Calculated properties

| Formula | Space group | Method | Bulk modulus [GPa] |
|---|---|---|---|
| monoclinic NbSe3 (niobium selenide) | No. 11 | revTPSS, Reuss's bound, as under hydrostatic pressure | 19 |